Simulation summary

## (100)-oriented MgZnS2 surface (No. 62), 9.4 Å thick film
mBEEF results
ionization potential: 6.1 eV

## GaAl4Sb5 (I-4m2), (100) surface, 6.5 Å film
PBEsol results
ionization potential: 4.8 eV

## (010)-oriented Mg2ZnO3 surface (No. 40), 7.9 Å thick film
LDA results
ionization potential: 6.1 eV

## (010)-oriented Ga4BNP4 surface (No. 8), 5.4 Å thick film
r2SCAN+D3(BJ)-ATM results
ionization potential: 5.6 eV